First-principles data

r²SCAN gives UCa2S4 (Pbam) a site-resolved magnetic moment (U) of 1.90 μ_B. r²SCAN gives AuPt3Pd4 (C2/m) a site-resolved magnetic moment (Au) of 0.05 μ_B. r²SCAN gives La4FeOS6 (P63mc) a site-resolved magnetic moment (Fe) of 3.40 μ_B. r²SCAN predicts that CuCeS2 (P21/c) has a site-resolved magnetic moment (Ce) of 0.99 μ_B. r²SCAN predicts that FeSc3Y (Pm-3m) has a site-resolved magnetic moment (Y) of 0.12 μ_B, a site-resolved magnetic moment (Sc) of 0.14 μ_B and a site-resolved magnetic moment (Fe) of -1.00 μ_B. r²SCAN+rVV10 predicts that PaY2Rb2S6 (C2/m) has a site-resolved magnetic moment (Pa) of 0.90 μ_B. r²SCAN gives Ba2GdC2O6F3 (Pbcn) a site-resolved magnetic moment (Gd) of 6.88 μ_B. r²SCAN+rVV10 gives CsNaVSe3 (Cmcm) a site-resolved magnetic moment (V) of 1.11 μ_B. r²SCAN gives Co2MnV (P4/mmm) a site-resolved magnetic moment (V) of -1.69 μ_B, a site-resolved magnetic moment (Mn) of 2.89 μ_B and a site-resolved magnetic moment (Co) of 1.54 μ_B. r²SCAN predicts that Ba5GaSi2 (I4/mcm) has a site-resolved magnetic moment (Ga) of 0.52 μ_B. r²SCAN+rVV10 predicts that GaMnBa2Te5 (Cmc21) has a site-resolved magnetic moment (Mn) of 4.18 μ_B. r²SCAN predicts that CuCa2SrBa (P4/mmm) has a site-resolved magnetic moment (Ba) of 0.13 μ_B. r²SCAN gives Cr3SnS8 (R-3m) a site-resolved magnetic moment (Cr) of 2.50 μ_B and a site-resolved magnetic moment (Sn) of 0.05 μ_B. r²SCAN predicts that V2NiS4 (C2/m) has a site-resolved magnetic moment (Ni) of -1.24 μ_B and a site-resolved magnetic moment (V) of 1.57 μ_B. r²SCAN predicts that Ce3CuGeS7 (P63) has a site-resolved magnetic moment (Ce) of 0.99 μ_B. r²SCAN gives Co2ZrSc (P4/mmm) a site-resolved magnetic moment (Sc) of -0.30 μ_B, a site-resolved magnetic moment (Zr) of -0.32 μ_B and a site-resolved magnetic moment (Co) of 1.31 μ_B. r²SCAN predicts that PuAuBi2O8 (P-1) has a site-resolved magnetic moment (Pu) of 0.98 μ_B. r²SCAN predicts that Pt4Pd3Fe (I4/mmm) has a site-resolved magnetic moment (Fe) of 3.57 μ_B and a site-resolved magnetic moment (Pt) of 0.42 μ_B. r²SCAN+U gives Mo2MgCuBa2F14 (C2/c) a site-resolved magnetic moment (Cu) of -0.75 μ_B and a site-resolved magnetic moment (Mo) of 1.70 μ_B. r²SCAN predicts that Ga2Sc2Y (P4/mbm) has a site-resolved magnetic moment (Y) of 0.10 μ_B. r²SCAN+U gives MoScCa2O6 (P21/c) a site-resolved magnetic moment (Mo) of 0.53 μ_B. r²SCAN predicts that GaNi6Ge (Fm-3m) has a site-resolved magnetic moment (Ni) of 0.26 μ_B. r²SCAN gives CrMoY2C3 (Cm) a site-resolved magnetic moment (Cr) of 0.87 μ_B. r²SCAN+U gives Fe2Mn6Ca3Sr5O24 (Pm) a site-resolved magnetic moment (Fe) of 3.44 μ_B.